Computed values

According to DFT-r2SCAN, Ba2Sr2In3 (R-3m) has a formation enthalpy of -0.47 eV per atom. At the r²SCAN+rVV10 level, LiPd2S3 (R-3m) shows an atomic volume of 18.7 Å³ per atom. According to r²SCAN+rVV10, CsUSe₂ (R-3m, rhombohedral) has a formation enthalpy of -1.62 eV per atom. At the r²SCAN+U level, CsPu₂Br₆ (P-31m, trigonal) shows a shortest Pu–Br distance of 2.96 Å and a shortest Cs–Br distance of 3.66 Å.